Computed values

Sb2STe2 in P2/m, #10 (uniaxial ε_[010] = +2%, ε⊥ = 0) was studied in B3PW91, where its computed lowest direct bandgap equals 1.013 eV and its 50th-percentile optical transition energy equals 2.655 eV.
Within optB88-vdW, CdZn4SeTe4 in Cm, #8 is found to have a computed lowest direct bandgap of 0.283 eV.
Within r2SCAN+D3(BJ), C6H4F4Br2P2 in P-1, #2 is found to have a computed lowest direct bandgap of 3.214 eV.
Within HSE, Sc4TeSe5 in C2 is found to have a computed lowest direct bandgap of 1.738 eV and a 50th-percentile optical transition energy of 4.205 eV.